Simulation summary

optPBE-vdW predicts that Zr on the Ta site (next to 12 Cr, 3 Hf and 1 Ta) in HfTa$_{2}$Cr$_{8}$Al intermetallic (P3m1, No. 156) (1 in every 6 substituted) has an electronic density of states near the Fermi level (within about 0.4 eV) of 0.849 states/eV per atom.
r²SCAN+SOC gives Ti on the Y site (16-fold site) in Y$_{3}$Zn$_{2}$Al$_{7}$ intermetallic (C2/m, No. 12) (1 in every 9 substituted) an electronic density of states near the Fermi level (within about 0.4 eV) of 0.379 states/eV per atom.
GGA-PBEsol predicts that Cu on the Ni site in L12 PtNi$_{3}$ (1 in every 24 substituted) has an electronic density of states near the Fermi level (within about 0.4 eV) of 1.499 states/eV per atom, a degree of spin polarisation around E$_{F}$ of -47.52 %, a total spin moment m$_{s}$ of the cell of 17.31 Bohr magnetons and a largest local magnetic moment (spin contribution) of 0.732 Bohr magnetons.
GGA-PBEsol gives Ti$_{5}$Te$_{8}$ (titanium telluride) (C2/m, No. 12) an electronic density of states near the Fermi level (within about 0.4 eV) of 0.725 states/eV per atom.
HISS predicts that RuCoGaSi (ruthenium cobalt gallium silicide) (F$\bar{4}$3m, No. 216) has an electronic density of states near the Fermi level (within about 0.4 eV) of 0.264 states/eV per atom.
WC predicts that Sn on the Ge site in Rh$_{3}$Ge$_{2}$ (rhodium germanide) (P$\bar{3}$m1, No. 164) (1 in every 12 substituted) (remark: doubtful) has an electronic density of states near the Fermi level (within about 0.4 eV) of 0.328 states/eV per atom.
optPBE-vdW gives Ti2CrN3 (P-3m1) an electronic density of states near the Fermi level (within about 0.4 eV) of 0.413 states/eV per atom, a degree of spin polarisation around E$_{F}$ of -7.85 % and a largest local magnetic moment (spin contribution) of 2.299 Bohr magnetons.
optPBE-vdW gives Sn on the Te site in 1T-niobium(IV) telluride (25% Sn-doped) an electronic density of states near the Fermi level (within about 0.4 eV) of 0.602 states/eV per atom.
HSE gives Mn2FeNi (Cm) an electronic density of states near the Fermi level (within about 0.4 eV) of 0.800 states/eV per atom.
N12 gives neutral interstitial La in La$_{6}$SnO$_{12}$ (lanthanum tin oxide) (R$\bar{3}$, No. 148) (38 atoms per supercell) an electronic density of states near the Fermi level (within about 0.4 eV) of 0.827 states/eV per atom.
GGA-PBEsol gives a neutral Nb vacancy (next to 4 Ir and 8 Ru) in Nb$_{3}$Ru$_{7}$Ir$_{2}$ intermetallic (P$\bar{4}$m2, No. 115) (48 atoms per supercell) (remark: doubtful: the average over energy may be far from the value at the Fermi level itself, and can even change the other way) an electronic density of states near the Fermi level (within about 0.4 eV) of 1.045 states/eV per atom.
r²SCAN gives a neutral Al vacancy (3-fold site) in Ba$_{4}$CaAl$_{5}$Sn intermetallic (P$\bar{6}$m2, No. 187) (33 atoms per supercell) (remark: doubtful: the average over energy may be far from the value at the Fermi level itself, and can even change the other way) an electronic density of states near the Fermi level (within about 0.4 eV) of 0.330 states/eV per atom.
GGA-PBEsol predicts that YRu$_{2}$Zn$_{2}$C (yttrium ruthenium zinc carbide) (P4/mmm, No. 123) has an electronic density of states near the Fermi level (within about 0.4 eV) of 0.477 states/eV per atom, a shear modulus (VRH average) of 90.73 GPa, a Young's modulus (Voigt–Reuss–Hill average) of 232.4 GPa, an elastic tensor component C$_{11}$ of 391.0 GPa, an elastic tensor component C$_{12}$ of 97.05 GPa and an elastic tensor component C$_{13}$ of 102.0 GPa.
GGA-PBEsol gives Zn substituting for In in Cu2InMnSe4 (I-42m) (1 in 4) an electronic density of states near the Fermi level (within about 0.4 eV) of 0.353 states/eV per atom, a degree of spin polarisation around E$_{F}$ of 72.11 %, a total spin moment m$_{s}$ of the cell of 15 Bohr magnetons and a largest local magnetic moment (spin contribution) of 3.754 Bohr magnetons.
OFR2 gives a neutral Se-on-Te antisite (site 1 of 4) in HfZrSe2Te2 (Pm) (24-atom cell) an electronic density of states near the Fermi level (within about 0.4 eV) of 0.178 states/eV per atom.
r²SCAN gives a neutral W vacancy in WIr$_{7}$ intermetallic (Fm$\bar{3}$m, No. 225) (32 atoms per supercell) an electronic density of states near the Fermi level (within about 0.4 eV) of 0.764 states/eV per atom.